Computed values

Zn-W-In-O glass (cation ratio Zn:W:In = 80:14:6) was studied in r2SCAN+rVV10 (remark: a learned potential made the glass), where its mass density equals 6.186 g cm⁻³, its modulus of elasticity equals 82.6 GPa, its mean cation coordination number equals 4.50, its average bond length equals 1.981 Å and its formation energy E_f equals -1.74 eV atom⁻¹.

amorphous Hf53Sc47 oxide was studied in r2SCAN+rVV10 (remark: a learned potential made the glass), where its mass density equals 7.028 g cm⁻³, its modulus of elasticity equals 149 GPa, its mean cation coordination number equals 6.16, its average bond length equals 2.106 Å and its formation energy E_f equals -3.77 eV atom⁻¹.

As-S-Sb-In glass (31 at.% S, 17 at.% Sb and 13 at.% In, balance As) was studied in r2SCAN+rVV10 (remark: a learned potential made the glass), where its mass density equals 4.785 g cm⁻³, its modulus of elasticity equals 33.3 GPa, its ⟨CN⟩ equals 3.16, its average bond length equals 2.574 Å and its formation energy E_f equals -0.137 eV atom⁻¹.

yttrium zirconium oxide glass (Y0.52Zr0.48O1.74) was studied in r2SCAN+rVV10 (remark: a learned potential made the glass), where its mass density equals 5.287 g cm⁻³, its modulus of elasticity equals 122 GPa, its mean cation coordination number equals 6.32, its average bond length equals 2.216 Å and its formation energy E_f equals -3.76 eV atom⁻¹.